Compound, Symmetry, System, Theory, Remark, Result
tetragonal ordered AuBr0.5I0.5, "P-42_1m, no. 113", +0.5% uniaxial deformation along [110], GW (G0W0 from HSE06), -, calculated Eg 2.57 eV
rhombohedral TiTa3Zr2N6, "R32, no. 155", -, DFT (PBEsol), -, lowest optical-branch frequency at the BZ center (negative for an imaginary mode) 153.6 cm⁻¹; phonon resistivity ρph perpendicular to c at T = 300 K 39.13 μΩ·cm; phonon contribution to the c-axis resistivity at 300 K 15.03 μΩ·cm; electron-phonon coupling parameter 0.445; 300 K electron mean free path 5.558 nm
MgHfP2, R-3m, -, PET-OMat-S (machine-learned potential), -, mean atomic volume 18.9 Å^3/atom
tetragonal BaLa3Pd, "I4mm, no. 107", -, PET-OMat-S (machine-learned potential), -, bulk modulus B 24 GPa
monoclinic In3SiCN3, "Pm, no. 6", -, SCAN+rVV10, -, calculated Eg 1.09 eV
trigonal ordered Hg0.25Zn0.75S0.625Se0.375, "P3m1, no. 156", -, r2SCAN meta-GGA, -, D_calc 5.562 g/cm³; mean nearest-neighbor separation 2.393 Å; unit-cell parameter a 3.953 Å; lattice parameter c 26.27 Å; mean bond length between the Hg site and its 4 nearest neighbours 2.584 Å
monoclinic CaLa2Ni2, "P2/m, no. 10", -, HSE06 hybrid DFT, -, calculated Eg 0.00 eV
Gd2BiO2, I4/mmm, +1% uniaxial strain along [001], DFT (PBEsol), -, lowest optical-branch frequency at the BZ center (negative for an imaginary mode) 55.86 cm⁻¹
CaCdZn2Se4, Pmm2, -, DFT (PBEsol), -, lowest optical-branch frequency at the BZ center (negative for an imaginary mode) 22.88 cm⁻¹
orthorhombic K2AgSb, "Cmcm, no. 63", -, r2SCAN+D4, doubtful: it includes the strain energy of another functional's geometry, heat of formation -0.47 eV atom⁻¹
monoclinic ordered SrTi0.5Zr0.5O3, "C2/m, no. 12", -, HSE06 hybrid DFT, -, mean bond length between the Zr site and its 6 nearest neighbours 2.079 Å
Sr3PtO4, I4/mmm, -, SOGGA11, -, hole effective mass mh* harmonically averaged over directions 2.279 m_0; elastic stiffness c11 209.0 GPa; elastic stiffness c12 100.5 GPa; elastic stiffness c13 8.48 GPa; elastic stiffness c33 110.6 GPa
Sr2OPo, P4/nmm, +1.5% shear strain between [001] and [110], PET-MAD-S 1.6 (machine-learned potential), -, strain-induced change in total energy 0.177 meV/atom; shear stress σs 0.179 GPa
orthorhombic HfV2Al3In, "Fmm2, no. 42", -, LAK, doubtful: it includes the strain energy of another functional's geometry, mixing enthalpy with respect to I4/mmm HfV2In4 and I4/mmm HfV2Al4 36.68 meV/atom
tetragonal ordered ZnSe0.25S0.5Te0.25, "I-4, no. 82", (100) plane strained biaxially by -2%, DFT (PBEsol), -, strain-induced change in total energy 4.719 meV/atom; average in-plane stress (tensile positive) -1.757 GPa
monoclinic Y3H3I2ClBr3, "Cm, no. 8", -, rVV10, -, hole effective mass mh* harmonically averaged over directions 1.890 m_0; modulus of rigidity (Hill average) 16.32 GPa; VRH-averaged elastic modulus E 41.16 GPa; Poisson's ratio from the Hill-averaged bulk and shear moduli 0.261
trigonal CoNiCuSn2, "P3m1, no. 156", (11-20) plane strained biaxially by +2%, CHGNet 0.3.0 (machine-learned potential), without LO-TO splitting, highest optical phonon frequency at Γ 200 cm⁻¹
trigonal MoBr6, "P-31m, no. 162", at p = 4.5 GPa, HISS, -, calculated Eg^dir 0.616 eV
cubic Rb2AsAgCl6, "Fm-3m, no. 225", using the Rb2ScAgCl6 cell parameters, DFT (PBEsol), -, lowest optical-branch frequency at the BZ center (negative for an imaginary mode) -27.11 cm⁻¹
trigonal InGeSbI6, "P312, no. 149", -, TPSSh, -, calculated Eg 1.52 eV
rhombohedral ordered Cd0.2Hg0.8Se0.2Te0.8, "R3m, no. 160", -, HSE12s, -, calculated Eg 0.00 eV
tetragonal SrMg2Hf2O7, "I4/mmm, no. 139", -, r2SCAN meta-GGA, -, mean atomic volume 12.4 Å^3/atom
PtIr2Cu3, P-6m2, -, HSE06 hybrid DFT, -, mean atomic volume 13.4 Å^3/atom
trigonal ZrSnSSe3, "P3m1, no. 156", at p = 2 GPa, rVV10, without LO-TO splitting, highest optical phonon frequency at Γ 293 cm⁻¹